Calculated properties

Li₂ThGeSeS₃ [Pm, No. 6] by PBEsol (remark: doubtful: the cell and its end members may not have kept one structure) → excess enthalpy over a mechanical mixture of P2/m Li₂ThGeSe₄ and P2/m Li₂ThGeS₄ 12.51 meV/atom